Computed values

| formula | space group | system | functional | remark | result |
|---|---|---|---|---|---|
| second transition state in the aqueous cleavage of the Si-N bond of SiH(OH)2-NHSiH3 (a cluster model of silicon nitride) by acid hydrolysis with H3O⁺ | - | 3 further explicit waters, etchant at 1 mol/L, associative path; at this point: Si-N breaks and H transfer | ωB97M-V/SMD//B3LYP-D4 | - | Si-N Wiberg bond order (bond to the leaving group) 0.15; intrinsic atomic orbital charge on the central Si 1.66 e; intrinsic atomic orbital charge on the leaving N -1.00 e |
| dissociation of adsorbed Si2Cl6 into 2 adsorbed SiCl3 on the Si-terminated tetragonal MoSi2(112) surface | - | - | harmonic transition-state theory on rev-vdW-DF2 | this method missed its lab check on barriers; the path may rise further; only an estimate, as no saddle converged | log10 of the forward rate constant in s⁻¹ (200 °C) 6.9; log10 of the forward rate constant in s⁻¹ (300 °C) 7.8; log10 of the forward rate constant in s⁻¹ (400 °C) 8.5; log10 of the backward rate constant in s⁻¹ (300 °C, per site at unit coverages) -7.1; log10 of the reaction probability per collision from the gas (300 °C) -4.5 |
| Al3Ni | Pnma | Al vacancy | PBEsol | the same calculation in r2SCAN missed its lab check on diffusion in compounds | migration barrier (along a) 0.56 eV; activation energy of diffusion, formation plus migration (along a, stoichiometric crystal at 300 °C) 2.15 eV; migration barrier (along b) 0.52 eV; activation energy of diffusion, formation plus migration (along b, stoichiometric crystal at 300 °C) 2.11 eV; migration barrier (along c) 0.34 eV; activation energy of diffusion, formation plus migration (along c, stoichiometric crystal at 300 °C) 1.93 eV |
| one Na atom on defect-free freestanding single-layer 1H-MoS2 | - | where the adatom comes to rest | r2SCAN+rVV10 | - | Bader charge of Na 0.91 e; shortest Na-S distance 2.76 Å |
| the Σ9 (114)[1-10] symmetric tilt grain boundary in fcc Ag | - | - | RPBE | not checked against measurements; a lower structure may exist; may depend on the cell's size | work of separation 1.10 J/m² |
| W | Im-3m | interstitial B | r2SCAN | - | relaxation volume (216-site supercell) 9.9 Å³; distance from the defect atom to the nearest W atom 1.97 Å; Bader charge of the B defect atom -1.28 e |
| 3C-SiC:N (F-43m, 0.926% of C sites, [N] = 4.5×10²⁰ cm⁻³) | - | periodic dopants in the neutral charge state, lattice vectors of the r2SCAN-relaxed undoped host, spin-orbit effects omitted | LAK on r2SCAN geometries | the same calculation in HSE06 missed its lab check | calculated change in the band gap on doping (between the host-like band edges) -0.020 eV |
| amorphous InGaZnO4 | - | O atom (of a hydroxyl; neighbours Zn at 1.94 Å (which has 4 O), In at 2.14 Å (6 O), Zn at 2.14 Å (5 O); H at 0.986 Å; 0.99 Å from the defect) at interstitial H (charge +1; as a hydroxyl; nearest metals In at 2.4 Å, Zn at 2.5 Å, Zn at 2.6 Å, In at 2.6 Å and Ga at 2.7 Å) | r2SCAN with half a core hole | such values missed their lab check; a learned potential made the glass | shift of the onset of the O K-edge absorption (relative to the same atom without the defect) 2.75 eV; shift of the centroid of the O K-edge absorption (relative to the same atom without the defect) 1.60 eV |
| N DB with two Si back bonds near the Si3N4/GaN interfaces on the polar faces | - | 5.2 Å into the amorphous Si3N4 from interface 1, the Ga face, (0001), of GaN against Si3N4, total charge 0, reaction: N• + H2 → N-H + H | RPBE | one path at one site in one model; not checked against measurements | forward barrier 0.50 eV; reverse barrier 0.56 eV; reaction energy (final less initial state) -0.06 eV |
| decomposition of surface-bound MoOF to surface-bound MoF and O on Mo(110) already carrying 6.2 O adatoms per nm² | - | periodic surface cell of 1.12 square nanometres | rev-vdW-DF2 | the layer rearranges into a higher form than its reference, and a lower one may exist | Mo-O distance in the transition state (breaking bond) 2.27 Å; magnitude of the transition state's imaginary frequency (rigid slab) 42 cm-1; net Bader charge on the adsorbate in the transition state -0.84 e; zero-point correction to the forward barrier -0.02 eV |
| gas-phase DEA reaction CoS2 + e⁻ → CoS + S⁻ | - | - | CCSD(T)//ωB97X-D3(BJ) | not checked against measurements; a ground state's spin is unsure | thermochemical threshold energy at 0 K 0.43 eV |
| Cl loss from adsorbed Mo(NH2)Cl4 to give Mo(NH2)Cl3* and Cl* on β-Mo2N(001) with Mo/N termination | - | - | r2SCAN+rVV10//rev-vdW-DF2 | this method puts whole depositions too far uphill; may include the slab's own magnetism | reaction energy (each species adsorbed separately) -0.74 eV |
| CH3CN adsorbed on Ir(111) | - | - | detailed balance with unit sticking on optB88-vdW//rev-vdW-DF2 | the same calculation in rev-vdW-DF2 missed its lab check on binding energies | log10 of the desorption rate constant in s⁻¹ (200 °C) 4.6; log10 of the desorption rate constant in s⁻¹ (300 °C) 6.8; log10 of the desorption rate constant in s⁻¹ (400 °C) 8.3 |
| (111) surface of silicon with every outermost atom terminated by a single hydrogen atom | - | etch step (*Si)GeH2F + H(g) → *Si• + GeH3F(g) (H• breaking the last Ge-Si back bond, from the Ge side), lateral cell size: 1.15 nm² | HSE06-D3(BJ)//r2SCAN+rVV10 | its k-points omit Γ, so the gap may be too wide | calculated gap of the thin slab with its surface states (before the step) 1.85 eV; highest occupied level of the slab (before the step, relative to vacuum) -5.49 eV; lowest unoccupied level of the slab (before the step, relative to vacuum) -3.63 eV; calculated gap of the thin slab with its surface states (after the step, with any gaseous product gone) 1.51 eV; highest occupied level of the slab (after the step, with any gaseous product gone, relative to vacuum) -5.30 eV; lowest unoccupied level of the slab (after the step, with any gaseous product gone, relative to vacuum) -3.79 eV |
| solid MgCl2 | R-3m | etch reaction MgCl2(s) + 2 H2(g) → MgH2(g) + 2 HCl(g) | RPBE//r2SCAN+rVV10 | only r2SCAN+rVV10 has a lab check's verdict | overall reaction energy per atom removed 5.11 eV |
| tetragonal ZrO2 | - | selenium substitutional on oxygen, at the chemical-potential limit giving the lowest formation energy, Δμ(Se) = -1.51 eV, Δμ(O) = -4.72 eV (elemental references) | r2SCAN with HSE06 band edges | not checked against measurements | formation energy with Fermi level at valence band top (charge -2) 14.23 eV; formation energy with Fermi level at valence band top (charge -4) 24.60 eV; formation energy with Fermi level in mid gap 3.92 eV |
| HCl-induced splitting of SiF3-OSi(OH)3 (SiO2 model cluster) at its Si–O bond under aqueous conditions | - | 1 M pre-complexed etchant, +3 explicit H2O, associative route | LC-ωPBE-D3(BJ)/SMD//B3LYP-D4 | this method missed its lab check; in ωB97M-V/SMD it lies below a neighboring minimum, so is no barrier from that side | Gibbs energy of the second transition state relative to the separated reactants (H transfer, 25 °C) 45.7 kJ/mol |
| Ti(C6H6)(NH3)/TiN(100) with mixed N/Ti termination | - | - | r2SCAN+rVV10//rev-vdW-DF2 | the same calculation in rev-vdW-DF2 missed its lab check | formation energy (against Ti(s), CH4(g), NH3(g) and H2(g)) 5.85 eV |
| sixfold-coordinated site on ScF3(100) | - | reaction Sc(CH3)3* → Sc vacancy + Sc(CH3)3(g) at a top Sc atom (originally bonded to 6 F), in-plane supercell area: 1.62 nm2 | HSE06-D3(BJ)//r2SCAN+rVV10 | not checked against measurements; includes a rearrangement of the surface; the vacancy's form may be peculiar to r2SCAN+rVV10 | desorption energy of the etch product 4.37 eV |
| non-crystalline In–Ga–Zn oxide with [In]:[Ga]:[Zn] = 2:1:1 | - | Zn atom (bonded to 5 O; to 4 O without the defect; 2.45 Å from the defect) at interstitial H (charge +1; as a hydroxyl; nearest metals Zn at 2.5 Å, Ga at 2.5 Å, In at 2.6 Å, Ga at 2.7 Å and In at 2.8 Å) | HSE06 on r2SCAN geometries | such values missed their lab check; a learned potential made the glass | quadrupole coupling C_Q of ⁶⁷Zn -34.3 MHz |
| amorphous SiO2 with 4.1 OH per nm² | - | reaction O-[C3H9Si]* + SiH2(NEt2)2 → O-SiH2(NEt2)* + [C3H9Si]NEt2 (SiH2(NEt2)2 = bis(diethylamino)silane) at a full inhibitor layer of (dimethylamino)trimethylsilane (bound by SiMe3(NMe2) + H* → SiC3H9* + C2H7N; 2.8 per nm²), less one molecule per cell,, 1.45 nm² cell | ωB97M-V//r2SCAN+rVV10 | not checked against measurements; from a constrained structure, not a true saddle; one patch of a glass that a learned potential made; the slab has a lower form | transition-state energy (relative to the separated reactants) 1.22 eV; activation barrier (from the adsorbed state) 2.03 eV |
| interface model 3 of SiO2 on Si(001) | - | Si dangling bond (backed by three Si, a centre of the Pb family) with added SH near the interface, 0.9 Å from interface 1 on the Si side | HISS | one site in one model; the site was built around H, so may be tight; a lower structure may be missing; not checked against measurements | passivation reaction energy (negative if exothermic) exchanging atoms with orthorhombic S8 and H2 molecules (Fermi level at mid-gap of Si) -1.70 eV; passivation reaction energy (negative if exothermic) from H2S, releasing 1/2 H2 (Fermi level at mid-gap of Si) -1.20 eV |
| β-Si3N4 | - | zinc substitutional on silicon, charge state -2 | r2SCAN | - | Bader charge of N (mean over 4 atoms 1.9 Å from the defect's centre) -2.19 e; Bader charge of Si (mean over 2 atoms 2.9 Å from the defect's centre) 3.11 e; Bader charge of Si (mean over 3 atoms 3.0 Å from the defect's centre) 3.11 e; Bader charge of Si (mean over 3 atoms 3.1 Å from the defect's centre) 3.11 e; Bader charge of N (one atom 3.1 Å from the defect's centre) -2.33 e; Bader charge of N (one atom 3.3 Å from the defect's centre) -2.34 e |
| non-crystalline In–Ga–Zn oxide with [In]:[Ga]:[Zn] = 1:3:6 | - | O atom (neighbours Zn at 1.92 Å (which has 4 O), Zn at 1.94 Å (5 O), In at 2.08 Å (5 O)), undefected host, quenched structure no. 2, broadening width 1 eV, energies corrected to reproduce the experimental peak in ZnO | LAK with a full core hole on r2SCAN geometries | such values missed their lab check; a learned potential made the glass | onset of the O K-edge absorption (where the cross-section reaches 0.25 Mb) 531.47 eV; centroid of the O K-edge absorption (over 528 to 548 eV) 538.12 eV; peak energy of the O K-edge absorption (1st of 2 peaks) 534.9 eV; peak energy of the O K-edge absorption (2nd of 2 peaks) 541.1 eV |